diamond (carbon), N on a lattice site complexed with Sn on a lattice site, charge 0, spin 1/2, about Cs symmetry, nucleus: C with 4 C at 1.54 to 1.55 Å, 2.52 Å from the atom with the most spin, mean of 2 alike by DFT-HSE06 → A_iso(¹³C) 12.5 MHz, ¹³C anisotropic hyperfine parameter b (A∥ = a + 2b) 1.24 MHz, net unpaired spin inside the atomic Voronoi polyhedron 0.009 electrons, spin-up minus spin-down s occupation in the atom's PAW sphere 0.002 electrons, N_p↑ − N_p↓ in the atom's PAW sphere 0.005 electrons
zinc-blende silicon carbide, Pt-on-Si substitution, 3C polytype, charge -1, spin 3/2, about Td symmetry, nucleus: C with 4 Si at 1.88 to 1.89 Å, 5.66 Å from the atom with the most spin, mean of 4 alike by PBEsol on HSE06 geometries → A_iso(¹³C) 2.66 MHz, ¹³C anisotropic hyperfine parameter b (A∥ = a + 2b) 0.05 MHz, net unpaired spin inside the atomic Voronoi polyhedron 0.003 electrons